Formula, Case, Functional, Remark, Oxygen-17 quadrupolar coupling C_Q [MHz]
a-InGaZnO4 (cooling rate 3 K/ps), "O atom (bonded to 1 In, 2 Ga and 1 Zn; 3.50 Å from the defect) at interstitial H (charge -1; as a hydroxyl; nearest metals Ga at 2.3 Å, Zn at 2.5 Å, Zn at 2.6 Å, In at 3.0 Å and Zn at 3.1 Å)", HSE06 on r²SCAN geometries, "such values missed their lab check; a learned potential made the glass; it may ionize in a larger cell; metals trap two of the electrons, and in HSE06 such forms are almost never as stable as charge +1; the sign means little, as η is near 1", -3.93